We ran rev-vdW-DF2 on an adlayer of tmm on Al/Ru-terminated RuAl(110) (1.01 nm² cell, tmm: trimethylenemethane) (remark: a forced packing, past saturation) and found that its work function of the adsorbate-covered surface at 4.9 per nm² is 4.37 eV, its mean Bader charge per adsorbate at 4.9 per nm² is -0.68 e, its work function of the adsorbate-covered surface at 5.9 per nm² is 4.24 eV and its mean Bader charge per adsorbate at 5.9 per nm² is -0.70 e.
When SiH3SiH2 adsorbed on Co/Si-terminated CoSi(100) is calculated with rev-vdW-DF2 (remark: this method missed its lab check), the formation energy (reference species: SiH4(g), H2(g)) is -2.43 eV.
We ran DFT (r2SCAN) on a H dopant on a Sb site (H_Sb) in cubic aluminum antimonide (space group F-43m) (net charge -2, off-centre H in the optimised geometry, akin to an interstitial with an adjacent vacancy) and found that its H displacement from the ideal lattice site is 1.25 Å.
When adsorbed BCl2 on Ir(111) is calculated with r²SCAN+rVV10//rev-vdW-DF2 (remark: the same calculation in rev-vdW-DF2 missed its lab check), the reaction energy to form it from the gases HCl, BH3 and H2 is -3.49 eV.
When a Si dangling bond (backed by three C) with added F near the interface of Al2O3 on 4H-SiC(0001) (0.9 Å into the 4H-SiC from interface 1, the Si face, (0001), of 4H-SiC against Al2O3) is calculated with HISS (remark: one site in one model; the site was built around H, so may be tight; a lower structure may be missing; not checked against measurements), the passivation energy (negative if exothermic) relative to molecular F2, for E_F at the 4H-SiC mid-gap is -5.91 eV and the passivation reaction energy (negative if exothermic) from HF, releasing 1/2 H2 (Fermi level at mid-gap of 4H-SiC) is -2.87 eV.
When gaseous NbBr5 in the saturated vapor over solid Nb2Br10 (molecular crystal, space group P-1, Z = 1 in the primitive cell) is calculated with PBE0-D4//rev-vdW-DF2 (remark: the same calculation in rev-vdW-DF2 missed its lab check on differences between like compounds; melting and decomposition are ignored), the mole fraction at T(P_vap = 1 Torr) is 1.
We ran a collision-limit estimate on r²SCAN-D4//PBE0-D3(BJ) with Lindemann falloff on the gas-phase reaction cyclo[C(CH3)CH2CH2CH2CH2CH] → cyclo[C(CH3)CHCH2CH2CH2CH] + H (remark: not checked against measurements) and found that its decadic logarithm of the maximum rate coefficient in s⁻¹ at 300 °C in 100 Pa of N2 is -12.3.
We ran ωB97M-V//ωB97X-D3(BJ) on the gas-phase dissociative ionization e⁻ + GaCpMe2 → GaMe2⁺ + Cp + 2 e⁻ (remark: not checked against measurements) and found that its thermodynamic energy threshold E_thr at 0 K is 8.80 eV.